Simulation summary

CsSnS3 (P-1) was studied in the study of doping limits (r²SCAN+rVV10, against HSE06's band edges), where its n-type pinning energy below the CBM equals 0.21 eV.
Within the study of doping limits (r²SCAN, against HSE06's band edges), Ag2CdSnTe4 (I-42m) is found to have an n-type pinning energy below the CBM of 0.05 eV and a p-type doping limit above the VBM of 0.02 eV.